amorphous InGaZnO4 (cooled at 3 K/ps), O atom (neighbours Ga at 1.82 Å (which has 4 O), Ga at 2.07 Å (4 O), In at 2.12 Å (6 O); 3.53 Å from the defect) at an O vacancy holding one H (charge -1; as H on metal; the missing O was bonded to 1 In, 1 Ga and 2 Zn; nearest metals Zn at 1.3 Å, Ga at 1.9 Å, Zn at 1.9 Å, In at 2.6 Å and Ga at 3.2 Å)
functional: r²SCAN
remark: not checked against measurements; a learned potential made the glass; it may ionize in a larger cell; metals trap two of the electrons, and in HSE06 such forms are almost never as stable as charge +1; without the cell's charged background, about 0.2 eV higher per unit of positive charge; with the core hole its sign may differ
initial-state O 1s core-level shift (CLS) from the mean O binding energy in the defect-free film: -0.12 eV
O 1s BE shift (initial state only, same atom, defective minus pristine): -0.37 eV

monoclinic O2Zr (space group #14), oxygen–niobium defect pair (O(i)–Nb(Zr)), charge 0, spin 1/2, about C1 symmetry, nucleus: Zr with 8 O at 2.05 to 2.38 Å, 2.19 Å from the atom with the most spin
functional: PBEsol on HSE06 geometries
remark: this charge is never the stable one; the isotropic part lacks core polarization
Zr-91 spin-dipolar hyperfine constant A_dip (A∥ = A_iso + 2A_dip): 0.34 MHz

5-atom Mo nanocluster on the clean surface of hexagonal La2O3, (0001) orientation, lowest form found, unreacted with the surface
functional: rev-vdW-DF2
remark: the same calculation in r2SCAN+rVV10 missed its lab check; the program warned about an electronic state
energy required to detach a single atom from the cluster onto the bare surface as an isolated adatom: 3.62 eV

manganese at the coincidence-lattice interface of iridium (111) with the tantalum-terminated (0001) face of WC-type TaN, one solute atom per 1.02 nm², matched at 16:13 surface cells, rotated by 13.9°, TaN strained by 2.7% and 2.7%
functional: RPBE
remark: the same calculation in r2SCAN missed its lab check; an idealized interface, with no sites tried inside the TaN; the conductor would break within itself first
change in ideal work of separation per segregant atom, Rice-Wang thermodynamic model, segregant on the Ir fracture surface (negative if embrittling): -0.01 eV

vacuum-separated HfO2 (201) slab containing 8 cation planes and constructed from the antipolar orthorhombic structure (space group Pbca), indexed on a 10.0 × 5.2 × 5.0 Å cell, with 3 H2O taken up on each face per 74 Å² cell
functional: r2SCAN+rVV10
remark: not checked against measurements; sensitive to the arrangement of H
Δd_1,2/d_bulk (cation layers counted from the higher-vacuum-level face): -6.3 %
Δd_2,3/d_bulk (cation layers counted from the higher-vacuum-level face): 3.4 %
Δd_3,4/d_bulk (cation layers counted from the higher-vacuum-level face): -1.1 %
Δd_4,5/d_bulk (cation layers counted from the higher-vacuum-level face): 0.8 %
Δd_5,6/d_bulk (cation layers counted from the higher-vacuum-level face): -1.0 %
Δd_6,7/d_bulk (cation layers counted from the higher-vacuum-level face): 3.2 %

Mo(110) surface with θ_O = 0.5 ML in threefold hollow sites and (2×1) order, one impact of a neutral 50 eV Ar atom, incident at 75° from the normal, on a line that passes 1.77 Å from O 1.1 Å above the top and 0.94 Å from O 1.1 Å above the top, slab at 0 K, depths below the host's highest atom, negative above it
functional: r2SCAN molecular dynamics
remark: one trajectory, not a mean
ΔE_pot at 0.8 fs: -0.02 eV
ΔE_pot at 5 fs: -0.01 eV
ΔE_pot at 9.2 fs: -0.01 eV
ΔE_pot at 13.4 fs: -0.02 eV
ΔE_pot at 17.6 fs: -0.04 eV
ΔE_pot at 21.7 fs: -0.04 eV

amorphous In-Ga mixed oxide with a molar In-to-Ga ratio of 1:1, O atom (bonded to 1 In and 2 Ga; to 2 In and 1 Ga without the defect; 1.79 Å from the defect) at an O vacancy (charge +2; the missing O was bonded to 1 In and 2 Ga; nearest metals Ga at 2.1 Å, In at 2.3 Å, Ga at 2.4 Å, Ga at 3.0 Å and In at 3.5 Å)
functional: HSE06 on r2SCAN geometries
remark: such values missed their lab check; a learned potential made the glass
¹⁷O quadrupole coupling constant (C_Q): 5.27 MHz

clean Ru(0001), surface Ru atom (bonded to 9 Ru, and to C and Hf of the adsorbate; 0.1 Å above the adsorbate-free surface's top heavy atom; one of 2 alike) beside intact adsorbed Hf(MeCp)2Me(OMe), coverage 0.63 per nm²
functional: r2SCAN+rVV10
remark: partly dissociated, with a bond stretched by over 18%; at best metastable, as a reacted form is lower
min. Ru-Ru bond distance: 2.62 Å
longest Ru–Ru bond length: 2.89 Å
Ru–C(ads) bond length: 2.16 Å
Ru–Hf(ads) bond length: 2.67 Å

OsSi (space group #221), freestanding (111) thin film (t = 1.1 nm), 13 atomic layers, both faces Si-terminated, 300 K, current along [10-1]
functional: r²SCAN
remark: not checked against measurements
ballistic electrical conductance per unit width with a rigid -0.2 eV shift of the Fermi level: 9.33 G₀/nm
ballistic electrical conductance per unit width with a rigid -0.1 eV shift of the Fermi level: 9.05 G₀/nm
ballistic electrical conductance per unit width with a rigid +0.1 eV shift of the Fermi level: 7.53 G₀/nm
ballistic electrical conductance per unit width with a rigid +0.2 eV shift of the Fermi level: 6.80 G₀/nm

lone F ad-atom on Ir(110)
functional: transition-state theory on r2SCAN+rVV10 with PBEsol's prefactor
remark: this method missed its lab check on barriers; the program warned about an electronic state; the slab's magnetism may be an artefact
per-path rate constant for hopping in the direction with the second-lowest barrier at 25 °C: 3.3e+08 s⁻¹
per-path rate constant for hopping in the direction with the second-lowest barrier at 100 °C: 1.9e+09 s⁻¹
per-path rate constant for hopping in the direction with the second-lowest barrier at 250 °C: 1.4e+10 s⁻¹
per-path rate constant for hopping in the direction with the second-lowest barrier at 400 °C: 4.3e+10 s⁻¹

AsIn, bismuth on the arsenic site (Bi(As)), neutral
functional: PBEsol (partly with r2SCAN force constants) + T-matrix and Boltzmann transport
remark: the same calculation in r2SCAN missed its lab check; the host's gap nearly or wholly closes in this functional
lattice heat conductivity for 1 × 10¹⁷ defects per cubic centimetre at 300 K: 20.8 W m⁻¹ K⁻¹
lattice thermal conductivity κ_L (300 K, 1e18 defects/cm³): 20.3 W m⁻¹ K⁻¹
κ_L at 300 K with 1 × 10¹⁹ defects/cm³: 17.9 W m⁻¹ K⁻¹
lattice heat conductivity for 1 × 10²⁰ defects per cubic centimetre at 300 K: 12.0 W m⁻¹ K⁻¹
κ_L at 300 K with 1 × 10²¹ defects/cm³: 5.88 W m⁻¹ K⁻¹

pristine (110) surface of rutile GeO2, ordered monolayer of the amine C8H19N (R-NH2 → RNH2*, R = octyl), 2.8 molecules per nm², 1 per cell
functional: rev-vdW-DF2
remark: sensitive to the slab's thickness
gauche defect count of the molecular tails: 0 per cell
average number of bonds anchoring the adsorbate to the surface: 1 per molecule
N(molecule)–Ge(surface) bond length: 2.07 Å

dissociation step *Co(CH2CHCH)(CO)3 → *Co(CO)3 + *CH2CHCH on the (110) facet of CoSi2 terminated by both Co and Si
functional: r2SCAN+rVV10//rev-vdW-DF2
remark: this method puts whole depositions too far uphill
ΔE_rxn (species adsorbed separately): -1.25 eV

thermal ALD of Pt on Pt(111) from Pt(CH3)3Cp, then O2, then CH3OH, doses: 10 Pa for 2 s then 100 Pa for 10 s then 100 Pa for 10 s, with 5 s purges
functional: a mean-field microkinetic model on rev-vdW-DF2 (worse than guessing on published processes)
remark: this model missed its lab check; depends on steps whose barriers are unknown; the precursor already loosens a ligand as it lands; the model has no sink for the precursor's carbon, so any that stays limits growth; the precursor may go on decomposing, so the real window may end far lower; the film may be impure
ALD window lower temperature limit, 50–400 °C scan: 225 °C

OZn, platinum on the zinc site (Pt(Zn)), charge -1, spin 1/2, about Cs symmetry, nucleus: O with 3 Zn at 1.95 Å and 1 Pt at 2.29 Å, 2.29 Å from the atom with the most spin
functional: HSE06
integrated p spin density inside the atomic PAW sphere: 0.112 electrons

(101) surface of α-cristobalite SiO2 with a single-silanol density of 4.9 nm⁻², Mo atom (in a molecule with no bond to the surface; bonded to 4 N) of intact adsorbed Mo(NMe2)4, coverage 0.61 per nm²
functional: PBEsol ΔSCF on r2SCAN+rVV10 geometries
remark: not checked against measurements; less sure for a transition metal in a compound
core-level Mo 3d5/2 binding-energy shift (relative to Mo bonded to 4 N in gaseous Mo(NMe2)4): 0.19 eV

rutile (O2Ti), rhodium on the titanium site (Rh(Ti)), charge +1, spin 1, about Cs symmetry, nucleus: Ti with 6 O at 1.82 to 2.16 Å, 3.66 Å from the atom with the most spin, mean of 2 alike
functional: DD-PBE0 on HSE06 geometries
remark: not checked against measurements
e²qQ/h of ⁴⁷Ti: -25.4 MHz

amorphous In-Zn mixed oxide with a molar In-to-Zn ratio of 5:1, In atom (bonded to 5 O; 2.20 Å from the defect) at an O vacancy holding one H (charge +1; as H on metal; the missing O was bonded to 4 In; nearest metals In at 2.1 Å, In at 2.2 Å, In at 2.2 Å, In at 2.4 Å and In at 3.8 Å)
functional: r²SCAN
remark: such values missed their lab check, which had only other elements; a learned potential made the glass; includes a lasting rearrangement of the glass
QCC C_Q for In-115: 211 MHz
asymmetry parameter η of the electric field gradient tensor: 0.30

NTi (space group #225), open step along [11-2] on the N-terminated (111) surface, unreconstructed, one layer high, from the vicinal (7 11 9) surface with terraces 13.4 Å wide, lowest-energy edge termination in PBEsol at midway chemical potentials, whose least coordinated atom is N with 3 neighbours, with 1 fewer N atom per period than the crystal and its terraces would have, for the N atom with 5 neighbours within 2.53 Å
functional: PBEsol
outward displacement from the bulk position normal to the vicinal surface: -0.11 Å
average bond length change relative to bulk: -1.8 %

subsurface sulfur occupying an interstitial position in Rh(100), 1.7 S atoms/nm², most stable site 2.15 to 4.3 Å deep
functional: rev-vdW-DF2
remark: this method missed its lab check on pure metals
E_abs (S reference: H2S(g) − H2(g), exothermic if < 0): 1.64 eV
energy with respect to surface-adsorbed S: 4.58 eV

alpha-Al2O3, hydrogen–zirconium defect pair (H(i)–Zr(Al)), charge -1, spin 1/2, about C1 symmetry, nucleus: Zr with 1 H at 1.77 Å and 6 O at 2.07 to 2.22 Å, part of the defect and with the most spin
functional: r2SCAN on HSE06 geometries
remark: hardly checked against measurements for such a metal; much of the isotropic part may be the PAW potential's error; the isotropic part is numerically unsure by about 3 MHz; the orbital term is left out, and may be large; the isotropic part lacks core polarization; in a test radical the isotropic part was over 25% off the all-electron value
⁹¹Zr isotropic hyperfine coupling constant: 137 MHz

monoclinic Ga2O3, vacancy–hafnium defect pair (Vac(Ga)–Hf(Ga)), on the Ga site with 4 O neighbours at a mean 1.84 Å and the Ga site with 4 O neighbours at a mean 1.84 Å, net spin 1 μB at charge -1 and 0 μB at charge -2, in a metastable form at charge -2
functional: HSE06
remark: it has rearranged away from the named sites; one charge is never the lowest (negative U)
double acceptor level (2−/−) above E_v: 2.19 eV
double acceptor level (2−/−) below E_c: 2.02 eV

amorphous In-Ga-Zn oxide (In:Ga:Zn = 1:3:6), O atom (neighbours Ga at 1.82 Å (which has 4 O), Ga at 1.95 Å (5 O), In at 2.12 Å (6 O)), defect-free, quenched sample 6, 1 eV broadening, energy scale calibrated to ZnO's measured peak
functional: LAK with a full core hole on r2SCAN geometries
remark: such values missed their lab check; a learned potential made the glass
leading-edge position of the O K-edge XAS at σ_abs = 0.25 Mb: 532.47 eV
E_centroid (O K-edge XAS, 528–548 eV): 538.75 eV
position of the 1st of 3 absorption peaks at the O K edge: 534.7 eV
O K-edge NEXAFS peak energy (2nd peak out of 3): 539.7 eV
O K-edge absorption peak energy (3rd of 3 peaks): 543.6 eV

PdSi (space group Pnma), free-standing 1.38 nm thick (010) film, 8 atomic layers
functional: r²SCAN
remark: this method missed its lab check on elements' work functions
work function Φ: 4.70 eV

gas-phase ion-pair formation e⁻ + GaCl2(NMe3) → GaCl2⁻ + NMe3⁺ + e⁻
functional: CCSD(T)//ωB97X-D3(BJ)
remark: not checked against measurements
thermochemical threshold at 0 K: 6.04 eV

C in place of Si at the CoSi(001) (B20) / TiN(111) (N-terminated) coincidence interface, one solute atom per 1.15 nm², matched at 6:15 surface cells, rotated by 0°, TiN strained by 1.5% and -2.4%
functional: PBEsol
remark: the same calculation in r2SCAN missed its lab check; an idealized interface, with no sites tried inside the TiN; the interface was relaxed in a higher electronic state
solute-induced change in the work of separation per solute atom in the Rice-Wang model, solute on the TiN side after fracture (negative = embrittling): 0.16 eV

the aqueous cleavage of the Si-O bond of Si(NH2)3-OSiH3 (a cluster model of silicon oxynitride) by water (helped by NH3), 3 further explicit waters, etchant at 1 mol/L, associative path
functional: ωB97M-V/C-PCM//B3LYP-D4
remark: this method missed its lab check; probably overstates the barrier, as another protonated group would leave first
activation free energy at 25 °C (largest rise from the reactants or any earlier minimum, on or off the pathway): 76.8 kJ/mol
log₁₀(k_TST/s⁻¹) per bond (25 °C, [etchant] = 1 M): -0.7

amorphous In-Ga mixed oxide with a molar In-to-Ga ratio of 2:1, O atom (bonded to 4 In; 2.76 Å from the defect) at an O vacancy (charge 0; the missing O was bonded to 4 In; nearest metals In at 1.7 Å, In at 1.9 Å, In at 2.3 Å, In at 2.4 Å and Ga at 3.5 Å)
functional: LAK on r2SCAN geometries
remark: such values missed their lab check; a learned potential made the glass; it may ionize in a larger cell; the sign means little, as η is near 1
¹⁷O quadrupole coupling constant (C_Q): -3.17 MHz

amorphous Ga-Zn mixed oxide with a molar Ga-to-Zn ratio of 1:1, Ga atom (bonded to 4 O; 3.46 Å from the defect) at an O vacancy (charge 0; the missing O was bonded to 2 Ga and 1 Zn; nearest metals Ga at 1.6 Å, Zn at 1.7 Å, Ga at 2.8 Å, Zn at 3.0 Å and Ga at 3.2 Å)
functional: r²SCAN
remark: such values missed their lab check; a learned potential made the glass
NQCC C_Q for Ga-71: 16.9 MHz
asymmetry parameter η of the electric field gradient tensor: 0.89

AlN, cobalt on the aluminum site (Co(Al)), charge +1, spin 5/2, about C3v symmetry
functional: HSE06
total spin-up minus spin-down population of the Al atoms: 0.14 electrons
total spin-up minus spin-down population of the Co atoms: 3.17 electrons
total spin-up minus spin-down population of the N atoms: 1.69 electrons

Ca/Mo co-substituted Pca2₁ HfO2 (Ca on 3.12% of cation sites, Mo on 3.12% of cation sites), stress-free, one quasi-random Hf30CaMoO64 cell
functional: HSE06
tr(ε^S)/3 (static, relative): 22.6
low-frequency dielectric constant along [100], the long axis, at constant strain: 19.3
static dielectric constant along b at fixed strain: 24.1
κ along the polar axis c (static, fixed strain): 24.4

h-BN (space group #194), vacancy–magnesium defect pair (Vac(N)–Mg(B)), at the measured lattice, charge +1, spin 1/2, about Cs symmetry, nucleus: N with 3 B at 1.46 to 1.49 Å, 2.5 Å from the atom with the most spin, mean of 2 alike
functional: HSE06
isotropic part of the nitrogen-14 hyperfine tensor: 1.98 MHz
¹⁴N dipolar HFCC A_dip (A∥ = A_iso + 2A_dip): 0.48 MHz
¹⁴N nuclear quadrupole coupling constant: 0.77 MHz
η_Q: 0.40
Voronoi spin population of the atom: 0.007 electrons
site-projected net spin of s character (PAW sphere): 0.001 electrons